Relaxed structures from a DFT study of interstitial Ta in MgZn3Se4 (P-43m)

They can include metastable forms and reference structures, such as a clean host or a free molecule. Learned potentials proposed many of the starting structures, and made any amorphous part.

A periodic cell (Mg6Se24TaZn18, charge -1, net moment 2 μB), relaxed in r2SCAN with forces of up to 0.18 eV/Å left:
49
Lattice="-5.7376 -5.7376 5.7376 -5.7376 5.7376 5.7376 -5.7376 0 -11.4751" pbc="T T T"
Se -7.281 1.24 -7.191
Mg -5.785 -0.033 -5.682
Zn -8.669 -2.852 -5.611
Se -9.943 -4.436 -4.288
Se -7.235 -1.471 -4.171
Se -4.301 1.441 -4.225
Se -10.176 1.379 -4.089
Zn -11.473 -3.083 -2.908
Zn -5.745 -2.834 -2.782
Ta -11.66 -0.562 -2.763
Zn -2.891 -0.038 -2.847
Zn -8.544 0.057 -2.81
Zn -11.462 3.07 -2.842
Zn -14.424 -0.067 -2.719
Se -7.199 -4.275 -1.427
Se -4.265 -1.469 -1.403
Se -7.156 1.527 -1.424
Se -12.875 1.661 -1.424
Se -9.972 4.322 -1.392
Zn -13.272 -1.982 -1.171
Se -9.741 -1.156 -1.069
Mg -5.776 -0.017 0.026
Zn -8.651 2.827 0.016
Zn -8.565 -2.957 0.105
Mg -11.65 0.01 0.21
Se -7.259 4.285 1.432
Se -13.076 -1.617 1.491
Se -7.209 -1.473 1.532
Se -4.303 1.443 1.472
Se -10.066 1.515 1.543
Zn -11.504 -2.823 2.841
Zn -2.899 -0.086 2.829
Zn -5.796 2.9 2.803
Zn -5.761 -2.883 2.887
Zn -14.269 -0.067 2.898
Zn -8.639 0.015 2.877
Se -10.062 -1.455 4.228
Se -7.219 1.499 4.201
Se -7.226 -4.296 4.265
Se -4.261 -1.538 4.262
Se -4.381 4.157 4.275
Zn -8.734 -2.965 5.643
Mg -5.659 0.05 5.6
Mg -5.727 5.693 5.692
Mg -11.45 0.003 5.778
Zn -8.611 2.789 5.754
Se -7.528 -1.176 6.769
Se -7.234 4.265 7.137
Se -10.024 1.474 7.27

A periodic cell (Mg12Se48TaZn36, charge -1), relaxed in r2SCAN with forces of up to 0.11 eV/Å left:
97
Lattice="5.7376 11.4751 5.7376 5.7376 5.7376 -11.4751 -5.7376 11.4751 -5.7376" pbc="T T T"
Se 1.039 18.825 -15.602
Zn 2.875 11.519 -14.328
Zn 0.044 14.38 -14.333
Se 1.581 15.803 -13.041
Se 4.285 24.568 -12.802
Se 4.158 18.834 -12.494
Mg 0.074 17.246 -11.556
Zn 2.905 14.383 -11.529
Zn 2.868 8.655 -11.44
Mg 0.007 11.518 -11.441
Mg 5.778 17.225 -11.419
Zn 2.767 20.212 -11.125
Se 1.522 13.006 -10.054
Se 4.159 10.146 -9.983
Se 7.113 13.079 -10.003
Se -1.413 15.817 -10.041
Se 4.235 15.806 -9.994
Se 7.216 18.734 -9.977
Se 7.176 24.392 -10.026
Se 1.365 18.684 -9.883
Se 4.27 21.62 -9.863
Zn 0.056 14.394 -8.698
Zn 2.846 5.8 -8.557
Zn 5.681 14.444 -8.583
Zn 2.845 17.238 -8.563
Zn 8.598 17.269 -8.57
Zn 5.744 20.123 -8.569
Zn 0.072 8.707 -8.509
Zn 5.41 8.744 -8.48
Zn 2.724 11.498 -8.507
Zn 8.522 11.83 -8.481
Zn 2.849 23.056 -8.488
Se -1.285 12.82 -7.458
Se 7.256 10.001 -7.224
Se 4.317 12.944 -7.237
Se 1.467 15.743 -7.171
Se 7.196 15.797 -7.171
Se 4.269 18.7 -7.197
Se 10.004 18.733 -7.191
Se 1.462 21.51 -7.154
Se 7.21 21.523 -7.185
Se 4.153 7.247 -7.069
Se 1.323 10.153 -7.057
Se 4.291 24.503 -7.149
Zn -2.594 14.105 -5.848
Zn 2.971 14.356 -5.78
Zn 2.869 2.935 -5.696
Mg -0.014 5.779 -5.711
Zn 2.717 8.718 -5.721
Mg 5.74 11.484 -5.725
Mg 11.436 17.216 -5.745
Mg 0.034 17.277 -5.735
Mg 5.748 17.275 -5.698
Zn 2.883 20.089 -5.714
Zn 8.578 14.442 -5.627
Mg -0.732 12.221 -4.997
Se -1.298 9.747 -4.427
Se 1.726 12.806 -4.427
Se 4.305 9.985 -4.267
Se 4.295 15.768 -4.274
Se 4.299 21.457 -4.291
Se 1.515 7.164 -4.226
Se 7.185 12.967 -4.236
Se 10.001 15.804 -4.196
Se 1.472 18.721 -4.231
Se 7.212 18.739 -4.234
Se -1.566 16.189 -4.118
Ta -2.489 13.973 -3.23
Zn -2.588 11.356 -3.13
Zn 0.127 14.093 -3.115
Zn 2.958 11.456 -2.86
Zn 2.853 17.176 -2.862
Zn 2.882 22.929 -2.942
Zn 0.034 2.924 -2.831
Zn 2.904 5.708 -2.833
Zn 0.048 8.52 -2.841
Zn 5.683 8.638 -2.78
Zn 5.724 14.376 -2.834
Zn 0.005 20.135 -2.834
Se 1.461 10.049 -1.482
Se 1.425 15.672 -1.546
Se 4.277 18.648 -1.527
Se 1.58 4.201 -1.407
Se -1.418 7.173 -1.425
Se 4.23 7.241 -1.401
Se 4.278 12.967 -1.432
Se 7.19 15.775 -1.442
Se 1.5 21.523 -1.445
Mg 0.072 5.681 0.033
Zn 2.844 8.674 0.035
Mg 5.735 11.51 0.04
Zn 2.862 14.402 -0.009
Mg -0.008 17.157 -0.046
Zn 2.867 19.993 -0.046
Se 4.259 10.05 1.508
Se 7.207 12.981 1.478
Se 4.269 15.769 1.492

A periodic cell (Mg12Se48TaZn36, charge -1), relaxed in r2SCAN with forces of up to 0.11 eV/Å left:
97
Lattice="5.7376 11.4751 5.7376 5.7376 5.7376 -11.4751 -5.7376 11.4751 -5.7376" pbc="T T T"
Mg 0.067 17.267 -17.144
Zn 2.867 22.893 -14.319
Se 1.589 15.702 -13.06
Se 4.261 12.951 -12.928
Se 4.25 24.4 -12.942
Mg 0.181 17.374 -11.849
Zn 2.89 8.61 -11.488
Mg 0.027 11.479 -11.468
Mg 5.703 11.468 -11.473
Zn 2.823 14.324 -11.453
Zn 2.89 20.072 -11.53
Se -1.358 15.854 -10.65
Se 4.32 15.72 -10.064
Se 4.286 21.448 -10.052
Se 4.241 10.025 -10.008
Se 1.435 12.95 -9.953
Se 1.429 18.628 -9.969
Zn 5.785 8.556 -8.744
Zn 2.931 22.967 -8.674
Zn 2.837 11.449 -8.605
Zn 5.736 14.318 -8.619
Zn 8.593 17.198 -8.594
Zn 3.084 17.262 -8.642
Zn 5.816 20.13 -8.634
Zn 5.764 25.823 -8.643
Zn -0.254 14.129 -8.512
Ta -0.469 16.716 -8.493
Se 4.234 7.303 -7.308
Se 4.316 24.385 -7.267
Se 1.483 9.964 -7.189
Se 7.17 9.965 -7.2
Se 4.236 12.954 -7.217
Se 7.192 15.719 -7.216
Se 1.687 15.974 -7.158
Se 9.98 18.622 -7.192
Se 4.369 18.757 -7.223
Se 7.247 21.511 -7.216
Se 1.571 21.56 -7.205
Se -1.626 12.721 -7.087
Zn -1.889 15.304 -6.78
Mg 5.733 11.49 -5.779
Mg 0.035 5.732 -5.719
Zn 2.859 8.546 -5.704
Mg 0.006 11.417 -5.739
Zn 2.854 14.322 -5.702
Zn 8.618 14.347 -5.74
Mg 5.748 17.209 -5.746
Zn 2.886 20.061 -5.746
Mg -0.03 17.155 -5.582
Se -1.438 9.96 -4.271
Se 4.266 10.033 -4.313
Se 1.44 12.934 -4.27
Se 7.207 12.939 -4.292
Se -4.179 13.019 -4.33
Se 4.27 15.744 -4.28
Se 10.015 15.743 -4.284
Se 7.211 18.677 -4.29
Se 4.288 21.457 -4.29
Se 1.5 7.149 -4.203
Se -1.527 15.682 -4.201
Se 1.499 18.691 -4.244
Zn -2.886 11.524 -3.008
Zn -2.833 5.754 -2.884
Zn 0.001 8.567 -2.876
Zn 5.809 8.801 -2.879
Zn 2.864 11.468 -2.886
Zn -0.036 14.35 -2.857
Zn 5.728 14.34 -2.901
Zn 2.886 17.218 -2.858
Zn 8.618 17.208 -2.885
Zn -0.009 20.051 -2.859
Zn 5.751 20.067 -2.875
Zn 2.836 22.855 -2.876
Zn 2.686 5.472 -2.759
Se 1.511 9.963 -1.484
Se -1.47 12.9 -1.471
Se 4.276 12.927 -1.489
Se 1.485 15.728 -1.484
Se 7.174 15.739 -1.525
Se 4.301 18.663 -1.463
Se 4.512 7.403 -1.404
Se 1.423 21.436 -1.448
Se 1.264 4.095 -1.344
Zn 8.545 14.257 -0.128
Mg 0.046 11.458 -0.045
Mg 5.756 11.48 -0.004
Zn 2.88 14.338 -0.021
Mg 0.014 17.199 -0.034
Zn 2.889 20.073 -0.015
Zn 2.877 8.598 0.058
Se 1.486 12.933 1.446
Se 4.266 15.733 1.443
Se 1.481 18.658 1.437
Se 1.476 7.171 1.473
Se 4.284 10.018 1.481
Se 7.224 12.941 1.467
Zn 5.669 14.293 2.861

A periodic cell (Mg6Se24TaZn18, charge +4, net moment 1 μB), relaxed in r2SCAN:
49
Lattice="-5.7376 -5.7376 5.7376 -5.7376 5.7376 5.7376 -5.7376 0 -11.4751" pbc="T T T"
Se -7.207 -1.457 -9.925
Se -7.223 1.499 -7.182
Zn -8.816 -2.63 -5.998
Zn -8.694 2.885 -5.791
Mg -5.769 0.08 -5.695
Se -9.885 -4.263 -4.28
Se -7.22 -1.566 -4.254
Se -10.011 1.499 -4.25
Se -12.95 -1.418 -4.249
Zn -8.635 0.074 -2.853
Zn -11.487 2.874 -2.875
Zn -11.586 -2.802 -2.833
Zn -2.817 0.093 -2.825
Zn -5.48 -2.631 -2.655
Se -9.889 -1.585 -1.59
Se -7.24 1.508 -1.483
Se -4.172 -1.307 -1.309
Se -12.992 1.464 -1.29
Se -10.142 4.189 -1.32
Mg -11.334 -0.225 -0.189
Zn -8.586 2.877 0.027
Zn -8.644 -2.833 0.086
Mg -5.783 0.102 0.067
Se -10.023 -4.244 1.504
Se -12.958 -1.351 1.479
Se -7.258 -1.425 1.455
Ta -13.002 1.489 1.519
Se -10.224 1.46 1.491
Se -4.288 1.545 1.494
Se -7.284 4.295 1.49
Zn -2.881 0.084 2.826
Zn -5.807 -2.844 2.855
Zn -5.787 2.892 2.864
Zn -11.422 -2.844 2.951
Zn -8.62 -0.058 2.955
Zn -14.502 -0.276 3.077
Se -4.412 -1.291 4.174
Se -12.902 1.479 4.169
Se -7.293 1.528 4.233
Se -7.189 -4.198 4.328
Se -10.027 -1.449 4.319
Se -4.326 4.275 4.282
Mg -5.835 0.116 5.75
Mg -5.8 5.696 5.724
Zn -8.621 -2.841 5.776
Mg -11.442 -0.032 5.829
Zn -8.582 2.864 5.815
Se -10.021 1.512 7.262
Zn -8.712 -0.066 8.596

A periodic cell (Mg12Se48TaZn36, charge +3, net moment 2 μB), relaxed in r2SCAN:
97
Lattice="5.7376 11.4751 5.7376 5.7376 5.7376 -11.4751 -5.7376 11.4751 -5.7376" pbc="T T T"
Zn 2.641 16.946 -14.176
Se 1.343 15.605 -12.811
Mg 5.704 11.537 -11.48
Zn 2.9 14.29 -11.393
Mg -0.047 17.213 -11.403
Zn 2.818 20.156 -11.435
Mg 5.725 23.009 -11.422
Se 4.291 9.992 -10.055
Se 1.449 12.908 -9.975
Se -1.509 15.713 -9.968
Se 4.265 15.766 -10.004
Se 1.477 18.689 -10.017
Se 7.193 18.683 -10.012
Se 4.284 21.477 -10.011
Zn 5.694 8.674 -8.555
Zn 2.937 11.483 -8.641
Zn 0.048 14.392 -8.617
Zn 5.746 14.373 -8.593
Zn 8.589 17.207 -8.601
Zn 2.899 17.261 -8.601
Zn 0.016 20.097 -8.599
Zn 5.735 20.072 -8.596
Zn 2.852 22.932 -8.613
Zn 8.595 22.935 -8.604
Zn 5.656 25.757 -8.631
Zn 8.535 11.56 -8.537
Se 1.599 9.874 -7.344
Se 4.302 7.161 -7.233
Se 7.192 10.029 -7.199
Se 4.256 12.961 -7.2
Se 7.205 15.746 -7.201
Se 1.468 15.777 -7.218
Se 4.273 18.696 -7.187
Se 10.001 18.678 -7.202
Se 1.464 21.483 -7.205
Se 7.204 21.481 -7.215
Se 4.242 24.385 -7.203
Se -1.454 12.919 -7.078
Zn -3.001 14.551 -5.953
Mg 0.202 11.273 -5.941
Zn 2.929 8.56 -5.75
Zn 2.872 14.404 -5.787
Mg 0.02 17.237 -5.756
Zn 8.58 20.068 -5.753
Mg 5.733 22.934 -5.751
Mg 5.725 11.509 -5.714
Zn 8.597 14.35 -5.743
Mg 5.714 17.183 -5.741
Zn 2.851 20.086 -5.743
Se 1.45 7.239 -4.299
Se 4.261 10.002 -4.28
Se -1.467 10.147 -4.267
Se 1.337 12.93 -4.284
Se 7.219 12.951 -4.27
Se 4.237 15.726 -4.251
Se 10.007 15.746 -4.27
Se 7.204 18.644 -4.301
Se 1.461 18.684 -4.261
Se 4.268 21.481 -4.267
Se -4.187 12.937 -4.24
Ta -1.486 12.947 -4.248
Se -1.489 15.716 -4.243
Zn 2.885 5.814 -2.904
Zn 5.75 14.336 -2.879
Zn 8.586 17.194 -2.881
Zn 2.915 17.281 -2.884
Zn 5.726 20.027 -2.94
Zn -0.019 20.087 -2.894
Zn 2.815 22.884 -2.908
Zn 0.048 8.605 -2.832
Zn 2.889 11.409 -2.83
Zn 0.233 14.584 -2.756
Se 1.367 4.364 -1.579
Se -1.503 12.946 -1.584
Se -1.489 7.246 -1.502
Se 4.272 7.216 -1.464
Se 4.25 12.944 -1.498
Se 7.2 15.739 -1.472
Se -1.458 18.691 -1.47
Se 1.447 21.482 -1.474
Se 1.474 9.999 -1.449
Se 1.578 15.851 -1.354
Se 4.291 18.719 -1.445
Zn 2.906 8.618 0.028
Mg 0.015 11.459 0.002
Mg 5.737 11.485 -0.013
Zn 8.594 14.336 -0.024
Mg 5.741 17.201 -0.01
Zn 2.829 20.091 -0.046
Zn 2.923 14.302 0.053
Se 1.464 7.225 1.46
Se 4.273 10.032 1.472
Se 7.222 12.943 1.476
Se 4.274 15.755 1.47
Se 1.501 18.725 1.486
Zn 5.686 14.294 2.821
Mg 5.715 11.453 5.717

A periodic cell (Mg12Se48TaZn36, charge +1, net moment 2 μB), relaxed in r2SCAN:
97
Lattice="5.7376 11.4751 5.7376 5.7376 5.7376 -11.4751 -5.7376 11.4751 -5.7376" pbc="T T T"
Se 1.408 18.522 -15.556
Zn 2.699 17.019 -14.134
Se 4.27 24.44 -12.915
Se 1.377 15.587 -12.801
Mg 5.698 11.522 -11.471
Mg 5.702 17.23 -11.496
Zn 2.817 20.107 -11.467
Zn 2.891 14.272 -11.401
Mg -0.026 17.178 -11.41
Mg 5.724 22.979 -11.434
Se 4.301 9.971 -10.027
Se 1.473 12.889 -9.978
Se 7.202 12.933 -9.995
Se -1.498 15.702 -9.965
Se 4.272 15.746 -10.006
Se 1.452 18.685 -10
Se 7.186 18.662 -10.007
Se 4.259 21.47 -10.009
Se 7.217 24.443 -9.99
Zn 2.93 11.458 -8.624
Zn 0.022 14.317 -8.588
Zn 5.73 14.337 -8.599
Zn 2.858 17.207 -8.612
Zn 8.587 17.189 -8.597
Zn 5.724 20.065 -8.603
Zn 2.842 22.926 -8.603
Zn 8.59 22.945 -8.595
Zn 5.671 25.764 -8.603
Zn 5.71 8.598 -8.544
Zn 8.584 11.505 -8.532
Se 1.609 9.858 -7.313
Se 4.276 7.138 -7.182
Se 7.166 10.027 -7.186
Se -1.311 12.772 -7.194
Se 4.252 12.949 -7.191
Se 1.448 15.747 -7.207
Se 7.194 15.725 -7.201
Se 4.258 18.662 -7.209
Se 10.002 18.658 -7.202
Se 1.452 21.464 -7.196
Se 7.202 21.466 -7.209
Se 4.23 24.38 -7.185
Zn -3.074 14.553 -6.002
Mg 0.203 11.259 -5.881
Zn 2.919 8.547 -5.724
Mg 5.705 11.485 -5.705
Zn 8.581 14.334 -5.72
Zn 2.833 14.355 -5.75
Mg 0.008 17.212 -5.726
Mg 5.711 17.178 -5.742
Mg 11.452 17.179 -5.719
Zn 2.866 20.069 -5.744
Zn 8.597 20.06 -5.74
Mg 5.734 22.93 -5.736
Ta -1.68 13.139 -4.461
Se 1.425 7.249 -4.288
Se -1.507 10.139 -4.305
Se 7.186 12.937 -4.25
Se 1.329 12.961 -4.304
Se 4.236 15.722 -4.259
Se 7.203 18.635 -4.294
Se 1.47 18.68 -4.261
Se 4.268 21.458 -4.276
Se 4.235 10.008 -4.249
Se 9.98 15.724 -4.249
Se -1.339 15.806 -4.083
Zn 2.87 5.803 -2.933
Zn 5.717 8.603 -2.851
Zn -0.012 8.665 -2.877
Zn 2.816 11.476 -2.865
Zn 5.715 14.332 -2.857
Zn 2.901 17.25 -2.868
Zn 8.579 17.188 -2.855
Zn 5.737 20.037 -2.919
Zn -0.016 20.074 -2.882
Zn 2.876 22.902 -2.856
Zn 0.173 14.494 -2.681
Se 1.322 4.405 -1.632
Se -1.475 7.241 -1.499
Se 4.252 7.191 -1.458
Se 1.444 10.021 -1.459
Se 4.238 12.92 -1.476
Se -1.526 12.983 -1.536
Se 7.179 15.727 -1.452
Se 4.279 18.71 -1.453
Se 1.442 21.48 -1.474
Se 1.59 15.816 -1.336
Zn 2.852 8.593 0.001
Mg 5.727 11.46 0.003
Zn 8.579 14.326 0.011
Mg 5.724 17.211 -0.002
Zn 2.838 20.101 -0.021
Zn 2.915 14.304 0.064
Se 4.246 9.993 1.463
Se 7.208 12.912 1.49
Se 4.262 15.755 1.476
Zn 5.68 14.296 2.819

A periodic cell (Mg12Se48TaZn36, charge +5), relaxed in r2SCAN with forces of up to 0.13 eV/Å left:
97
Lattice="5.7376 11.4751 5.7376 5.7376 5.7376 -11.4751 -5.7376 11.4751 -5.7376" pbc="T T T"
Zn 2.883 17.199 -13.985
Se 1.448 15.684 -12.897
Se 4.299 18.727 -12.902
Se 4.218 24.387 -12.892
Mg 5.731 11.493 -11.452
Mg 0.007 17.234 -11.451
Mg 5.718 22.898 -11.475
Zn 2.946 14.329 -11.45
Mg 5.729 17.193 -11.43
Zn 2.849 20.079 -11.389
Se 4.234 10.001 -10.055
Se 1.506 12.903 -10.043
Se -1.454 15.714 -10.007
Se 4.266 15.735 -9.987
Se 1.47 18.659 -9.983
Se 7.18 18.69 -10.019
Se 4.258 21.479 -9.995
Se 7.167 24.378 -9.962
Zn 0.399 14.679 -8.927
Zn 2.918 11.503 -8.603
Zn 8.534 11.504 -8.593
Zn 5.733 14.335 -8.608
Zn 2.914 17.246 -8.594
Zn 8.505 17.197 -8.632
Zn 0.011 20.07 -8.607
Zn 5.722 20.076 -8.616
Zn 2.854 22.94 -8.622
Zn 5.702 25.81 -8.589
Zn 5.382 8.928 -8.275
Se 1.545 9.937 -7.263
Se 9.927 18.725 -7.282
Se 4.24 7.153 -7.194
Se 7.219 9.977 -7.199
Se 4.303 12.918 -7.206
Se 7.186 15.731 -7.213
Se 1.538 15.755 -7.164
Se 4.285 18.685 -7.197
Se 1.465 21.479 -7.224
Se 7.191 21.482 -7.224
Se 4.253 24.393 -7.208
Se -1.498 12.863 -7.137
Mg 0.028 17.232 -5.767
Zn 2.83 20.06 -5.816
Zn 8.529 20.072 -5.76
Mg 5.737 22.941 -5.779
Zn 2.892 25.823 -5.795
Zn 2.916 8.598 -5.697
Ta -2.866 11.463 -5.74
Mg 0.396 11.47 -5.733
Mg 5.77 11.483 -5.708
Zn 2.962 14.328 -5.735
Zn 8.519 14.341 -5.728
Zn -2.858 14.708 -5.726
Mg 5.726 17.194 -5.747
Mg 11.083 17.211 -5.744
Se 1.508 7.15 -4.306
Se 4.295 9.992 -4.272
Se -1.501 10.058 -4.341
Se -4.231 12.862 -4.341
Se 4.285 15.741 -4.259
Se 1.481 18.689 -4.252
Se 7.194 18.665 -4.285
Se 4.295 21.417 -4.314
Se 7.199 12.946 -4.243
Se 1.549 12.994 -4.205
Se 9.94 15.681 -4.211
Se -1.425 15.792 -4.209
Zn -0.378 19.743 -3.187
Zn 2.865 22.937 -3.236
Zn 2.953 5.754 -2.871
Zn 2.961 11.464 -2.86
Zn 5.726 14.33 -2.858
Zn 2.837 17.13 -2.891
Zn 8.533 17.206 -2.868
Zn 5.762 20.06 -2.883
Zn 0.045 14.353 -2.842
Zn 0.391 8.268 -2.535
Se 1.444 4.305 -1.52
Se -1.47 7.197 -1.502
Se 4.276 7.219 -1.456
Se 1.5 10.053 -1.455
Se 4.277 12.946 -1.453
Se 7.206 15.729 -1.468
Se 4.296 18.631 -1.523
Se 1.473 15.735 -1.447
Se 1.5 21.54 -1.402
Zn 2.874 8.615 -0.001
Mg 5.745 11.459 -0.044
Zn 2.864 14.309 0
Mg 5.736 17.155 -0.004
Zn 2.86 19.709 -0.011
Se 7.176 12.992 1.433
Se 1.468 7.221 1.453
Se 4.243 10.05 1.455
Se 4.257 15.732 1.451
Zn 5.695 14.363 2.852
Zn 2.881 17.144 2.864

A periodic cell (Mg12Se48TaZn36, net moment 1 μB), relaxed in r2SCAN with forces of up to 0.15 eV/Å left:
97
Lattice="5.7376 11.4751 5.7376 5.7376 5.7376 -11.4751 -5.7376 11.4751 -5.7376" pbc="T T T"
Se 0.809 18.753 -15.7
Zn 0.01 14.386 -14.326
Se 1.562 15.798 -13.044
Se 4.276 24.535 -12.852
Se 4.348 18.912 -12.752
Zn 2.898 14.348 -11.561
Mg 0.039 17.245 -11.588
Mg 5.719 22.98 -11.45
Zn 2.865 20.176 -11.271
Se 1.496 12.983 -10.099
Se -1.444 15.796 -10.096
Se 4.102 10.138 -10.01
Se 7.165 12.972 -10.014
Se 4.248 15.763 -10.046
Se 1.422 18.691 -10.001
Se 7.177 18.703 -10.03
Se 7.189 24.424 -9.987
Se 4.261 21.587 -9.913
Zn 0.052 14.403 -8.77
Zn 5.689 14.374 -8.615
Zn 2.853 17.213 -8.63
Zn 8.563 17.238 -8.622
Zn 5.724 20.092 -8.604
Zn 8.597 22.947 -8.603
Zn 0.061 8.712 -8.537
Zn 5.32 8.742 -8.491
Zn 2.685 11.499 -8.528
Zn 8.612 11.7 -8.532
Zn 2.82 23.023 -8.548
Se -1.309 12.806 -7.558
Se 7.243 9.95 -7.286
Se 4.249 12.932 -7.238
Se 1.458 15.731 -7.244
Se 7.17 15.766 -7.215
Se 4.248 18.675 -7.24
Se 9.95 18.717 -7.248
Se 1.432 21.487 -7.214
Se 7.178 21.49 -7.216
Se 4.255 24.47 -7.194
Se 4.095 7.235 -7.083
Se 1.292 10.191 -7.081
Zn -2.679 14.014 -5.986
Mg 11.299 17.098 -5.861
Mg 5.707 11.449 -5.777
Zn 2.865 14.332 -5.773
Mg 0.029 17.223 -5.786
Zn 2.856 20.076 -5.779
Zn 2.678 8.726 -5.735
Zn 8.524 14.388 -5.684
Mg 5.719 17.244 -5.735
Zn 8.562 20.093 -5.736
Mg 5.715 22.971 -5.748
Mg -0.782 12.08 -5.158
Se -1.3 9.687 -4.42
Se 1.504 7.138 -4.263
Se 4.237 10.007 -4.292
Se 7.142 12.925 -4.283
Se 1.457 12.974 -4.272
Se 4.247 15.74 -4.309
Se 1.449 18.695 -4.289
Se 7.171 18.721 -4.261
Se 4.28 21.423 -4.335
Se 9.935 15.747 -4.221
Se -1.379 15.952 -4.056
Ta -2.781 13.84 -3.394
Zn -2.687 11.248 -3.216
Zn 2.84 22.889 -3.019
Zn 2.897 5.689 -2.883
Zn 5.687 8.621 -2.87
Zn 2.856 11.48 -2.898
Zn 5.696 14.353 -2.878
Zn 2.888 17.235 -2.922
Zn 8.541 17.256 -2.855
Zn -0.002 20.11 -2.883
Zn 0.034 2.89 -2.846
Zn 0.063 8.458 -2.833
Zn 0.205 14.427 -2.788
Se 4.25 7.198 -1.466
Se 1.461 9.992 -1.504
Se 4.233 12.95 -1.48
Se 7.156 15.748 -1.483
Se 4.294 18.667 -1.55
Se 1.491 21.492 -1.484
Se 1.576 4.186 -1.437
Se -1.43 7.13 -1.44
Se 1.556 15.843 -1.389
Zn 2.848 19.968 -0.071
Mg 0.049 5.638 0.014
Zn 2.854 8.612 -0.011
Mg 0.028 11.447 -0.014
Mg 5.698 11.481 -0.016
Zn 2.905 14.357 0.036
Zn 8.573 14.38 -0.009
Mg 5.713 17.23 -0.005
Se 7.169 12.956 1.43
Se 4.237 10.014 1.467
Se 4.289 15.752 1.495

A periodic cell (Mg12Se48TaZn36, charge +2, net moment 3 μB), relaxed in r2SCAN:
97
Lattice="5.7376 11.4751 5.7376 5.7376 5.7376 -11.4751 -5.7376 11.4751 -5.7376" pbc="T T T"
Zn 2.696 17.046 -14.159
Se 4.259 24.406 -12.948
Se 1.367 15.633 -12.844
Mg 5.703 11.519 -11.483
Mg 5.742 17.188 -11.458
Zn 2.873 14.287 -11.415
Mg -0.042 17.197 -11.414
Zn 2.816 20.126 -11.444
Mg 5.719 22.99 -11.43
Se 4.293 9.989 -10.042
Se 1.438 12.914 -9.977
Se 7.195 12.936 -10.01
Se -1.492 15.701 -9.966
Se 4.255 15.738 -10.004
Se 1.455 18.681 -10.008
Se 7.191 18.669 -10.003
Se 4.264 21.472 -10.005
Zn 2.919 11.478 -8.654
Zn 5.709 8.649 -8.561
Zn 8.55 11.498 -8.564
Zn 5.724 14.332 -8.602
Zn 0.021 14.354 -8.573
Zn 2.872 17.228 -8.615
Zn 8.587 17.189 -8.6
Zn 5.727 20.067 -8.598
Zn 2.842 22.928 -8.603
Zn 8.593 22.938 -8.598
Zn 5.663 25.765 -8.627
Se 1.592 9.872 -7.342
Se 4.293 7.161 -7.218
Se 7.181 10.02 -7.189
Se 4.247 12.935 -7.199
Se 7.19 15.719 -7.215
Se 1.465 15.759 -7.209
Se 4.255 18.677 -7.2
Se 9.993 18.666 -7.207
Se 1.444 21.469 -7.206
Se 7.198 21.477 -7.205
Se 4.235 24.391 -7.197
Se -1.454 12.91 -7.093
Mg 0.188 11.268 -5.931
Zn -3.034 14.506 -5.903
Zn 2.845 14.355 -5.77
Mg 0.005 17.216 -5.752
Mg 5.708 17.17 -5.753
Zn 2.914 8.552 -5.74
Mg 5.713 11.488 -5.714
Zn 8.586 14.332 -5.743
Mg 11.45 17.193 -5.748
Zn 2.845 20.078 -5.745
Zn 8.59 20.067 -5.745
Mg 5.719 22.933 -5.739
Se 1.447 7.229 -4.286
Se 4.248 9.997 -4.272
Se -1.456 10.114 -4.285
Ta -1.48 12.948 -4.257
Se 1.358 12.904 -4.295
Se 7.199 12.937 -4.266
Se -4.25 12.952 -4.253
Se -1.487 15.721 -4.252
Se 4.232 15.711 -4.267
Se 9.993 15.733 -4.275
Se 7.197 18.635 -4.303
Se 1.453 18.672 -4.27
Se 4.252 21.474 -4.262
Zn 2.877 5.778 -2.914
Zn 5.722 8.601 -2.861
Zn 5.733 14.331 -2.872
Zn 8.588 17.192 -2.873
Zn 2.904 17.258 -2.893
Zn 5.721 20.026 -2.936
Zn -0.021 20.067 -2.883
Zn 2.839 22.902 -2.86
Zn 0.029 8.628 -2.846
Zn 2.857 11.429 -2.847
Zn 0.175 14.504 -2.715
Se 1.376 4.344 -1.567
Se -1.484 7.24 -1.494
Se 4.258 7.191 -1.466
Se 4.244 12.929 -1.487
Se -1.486 12.956 -1.484
Se 7.194 15.732 -1.464
Se 4.277 18.704 -1.458
Se 1.439 21.473 -1.47
Se 1.469 9.998 -1.445
Se 1.552 15.829 -1.378
Zn 2.88 8.59 0.014
Mg 5.727 11.469 -0.002
Zn 2.899 14.304 0.042
Zn 8.583 14.331 0.003
Mg 5.73 17.203 -0.005
Zn 2.84 20.096 -0.031
Se 4.26 10.001 1.468
Se 7.21 12.923 1.489
Se 4.26 15.746 1.469
Se 1.488 18.712 1.481
Zn 5.684 14.298 2.83
